{"compound": "tungsten monocarbide", "space_group": "P-6m2", "system": "WC-type structure, in uniaxial strain normal to (10-10), lateral lattice held", "method": "r2SCAN", "min. phonon freq. (18% tensile strain, small-supercell q-points, excl. Γ acoustic modes, imaginary if < 0) [THz]": 2.83}